compound  space group  case  method  remark  result
rhombohedral TiMoCN  R3m  -  PBEsol  -  mean atomic volume 9.9 Å^3/atom
rhombohedral magnesium copper mercury oxide (Mg2CuHgO4)  R3m  -  PBE+D3(BJ)  -  mean atomic volume 10.6 Å^3/atom
α-manganous sulfide  Fm-3m  12 GPa  revPBE  not the ground state  calculated electronic band gap 0.00 eV
Cd3HgO4  Pm-3m  -  PBE  -  mean atomic volume 14.0 Å^3/atom